Calculated properties

an isolated slab with 8 metal-atom layers built from bulk P21/c HfO2 in the (011) orientation (after adsorption of 3 NH3 per 37 Å² on each of the two surfaces) was studied in r2SCAN+rVV10 (remark: not checked against measurements; sensitive to the arrangement of H), where its mean cation Bader charge in cation layer 1 (counted from the face with the higher vacuum level) equals 2.62 e, its mean cation Bader charge in cation layer 2 (counted from the face with the higher vacuum level) equals 2.64 e, its mean cation Bader charge in cation layer 3 (counted from the face with the higher vacuum level) equals 2.65 e, its mean cation Bader charge in cation layer 4 (counted from the face with the higher vacuum level) equals 2.65 e, its mean cation Bader charge in cation layer 5 (counted from the face with the higher vacuum level) equals 2.65 e and its mean cation Bader charge in cation layer 6 (counted from the face with the higher vacuum level) equals 2.65 e.
a substrate-free ZrO2 film with a thickness of 8 cation layers, cut parallel to the (110) plane of the polar Pca21 crystal (bulk P ∥ c, 1×2 cell, adsorbate-free) was studied in r2SCAN+rVV10 (remark: not checked against measurements), where its mean cation Bader charge in cation layer 1 (counted from the surface, mean of both faces) equals 2.59 e, its mean cation Bader charge in cation layer 2 (counted from the surface, mean of both faces) equals 2.67 e, its mean cation Bader charge in cation layer 3 (counted from the surface, mean of both faces) equals 2.68 e and its mean cation Bader charge in cation layer 4 (counted from the surface, mean of both faces) equals 2.68 e.
a substrate-free Hf0.5Zr0.5O2 film with a thickness of 3 cation layers, cut parallel to the (111) plane of the polar Pca21 crystal (polar axis c, Hf and Zr in alternate planes, in-plane lattice relaxed, with areas as cut, bare) was studied in r2SCAN+rVV10 (remark: not checked against measurements), where its mean cation Bader charge in cation layer 1 (counted from the polarization's positive face) equals 2.64 e, its mean cation Bader charge in cation layer 2 (counted from the polarization's positive face) equals 2.67 e and its mean cation Bader charge in cation layer 3 (counted from the polarization's positive face) equals 2.64 e.